Calculated properties

Crystal, Case, Theory, Remark, Desorption energy of the gaseous product [eV]
a-SiO2 slab carrying 1.4 free OH per nm² of surface, "etch step (*O)2SiF2 + HF(g) + H2O(g) → (*O)SiF3 + *OH + H2O(g) (HF breaking the Si-O back bond, with H2O as the proton's relay; once the site has reacted with 1 HF), at the Si that starts bonded to F at 1.58, F at 1.58, O at 1.59 and O at 1.60 Å, whose 1.60 Å bond breaks, 1.45 nm² cell", RPBE//r2SCAN+rVV10, "not checked against measurements; a better way to the gas may need less; one patch of a glass that a learned potential made; one site of one small amorphous model; the surface is metastable, as it has a lower form", 0.62